Computed values

Calculations on GaAlB2N4 (#156) (+0.75% equibiaxial strain in (0001)) with DFT (PBEsol) yield a mean electron effective mass of 0.68 electron masses. Calculations on ordered Sn0.5Si0.5C (#160) with DFT (PBE) yield a mean electron effective mass of 0.32 electron masses. With DFT (r2SCAN), we obtain for cubic HfO2 (#225) a mean electron effective mass of 0.85 electron masses. Calculations on Cs2TlBiF6 (#225) with DFT (PBE) yield a mean electron effective mass of 0.43 electron masses. Calculations on Pb2ZrTiO6 (Pmm2) (+1.6% biaxial strain in the (001) plane, other dimensions held) with WC (remark: doubtful) yield a mean electron effective mass of 1.02 electron masses. Calculations on CdZnSi4O10 (#38) with DFT (PBEsol) yield a mean electron effective mass of 0.40 electron masses. Calculations on MoSeTe (#164) with rev-vdW-DF2 yield a mean electron effective mass of 0.58 electron masses. Calculations on Mg3Zn2CdS3Se3 (P31m) with RPBE yield a mean electron effective mass of 0.17 electron masses. Calculations on Ruddlesden–Popper Sr3Ti2O7 (-2.4% uniaxial deformation along [110]) with optB88-vdW yield a mean electron effective mass of 0.62 electron masses. Calculations on LiGaSTe (Aem2) with DFT (PBE) yield a mean electron effective mass of 0.25 electron masses. Calculations on CaCdAsI (Pmm2) with DFT (PBEsol) yield a mean electron effective mass of 0.22 electron masses. Calculations on Mg6CdZnO8 (#12) (+2.25% uniaxial deformation along [100]) with DFT (PBE) yield a mean electron effective mass of 0.32 electron masses. Calculations on ScGaAlN3 (P3m1) with DFT-LDA yield a mean electron effective mass of 0.46 electron masses. Calculations on scheelite-type NaLaW2O8 (#82) (+3% [001] uniaxial strain, lateral dimensions fixed) with r2SCAN+rVV10 yield a mean electron effective mass of 1.78 electron masses. Calculations on β-quartz GeO2 (under 12 GPa pressure) with DFT (PBEsol) yield a mean electron effective mass of 0.41 electron masses. With mBJ, we obtain for MgZn3S3Se (R3m) (+0.5% uniaxial strain along [1-100]) a mean electron effective mass of 0.27 electron masses. With WC, we obtain for vacancy-ordered double perovskite Cs2PtCl6 (-1.5% equibiaxial strain in (001)) a mean electron effective mass of 0.82 electron masses. Calculations on Si2GeN4 (#11) (+2% uniaxial deformation along [100]) with DFT (PBEsol) (remark: doubtful) yield a mean electron effective mass of 0.43 electron masses. Calculations on Cd3SiGe2N6 (#12) with revTPSS yield a mean electron effective mass of 0.13 electron masses. With DFT (PBEsol), we obtain for Ga2NP (#115) a mean electron effective mass of 0.08 electron masses. With DFT (PBE), we obtain for K2Zn3P2Cl2 (#46) a mean electron effective mass of 0.33 electron masses. With DFT (r2SCAN), we obtain for Ge4SeTe3 (C2/m) (remark: doubtful: the gap is so narrow that the bands may be inverted) a mean electron effective mass of 0.04 electron masses. With DFT (r2SCAN), we obtain for Mg3ZnO4 (Pm-3m) (+0.75% shear strain between [001] and [110]) a mean electron effective mass of 0.30 electron masses. With RPBE, we obtain for ordered ZnSe0.4Te0.6 (#119) a mean electron effective mass of 0.08 electron masses. Calculations on MoSSe (P63mc) (+1.6% uniaxial strain along [1-100]) with GFN1-xTB (tight binding) (remark: doubtful: it relaxed to a cell whose proportions differ from the given one's by over 8%) yield a mean electron effective mass of 0.87 electron masses. With DFT (PBE), we obtain for SrCaTi2O6 (#121) (remark: doubtful) a mean electron effective mass of 0.84 electron masses. Calculations on AlIn2Ga3N6 (Cm) (+1% uniaxial strain along [100]) with DFT (PBE) yield a mean electron effective mass of 0.12 electron masses. With DFT (PBE), we obtain for SrHfTa2O8 (#8) (+1.5% equibiaxial strain in (001)) a mean electron effective mass of 1.20 electron masses. With DFT (PBEsol), we obtain for In2GaAlO6 (#187) (-1% equibiaxial strain in (11-20)) a mean electron effective mass of 0.23 electron masses. Calculations on LaYSc2O6 (Cm) (+1.5% uniaxial strain along [100]) with DFT (PBEsol) yield a mean electron effective mass of 1.43 electron masses. With r2SCAN+rVV10, we obtain for WMo3Se2Te6 (#44) a mean electron effective mass of 0.76 electron masses. With rev-vdW-DF2, we obtain for GaAlBN3 (Cm) (at 4 GPa) a mean electron effective mass of 0.61 electron masses.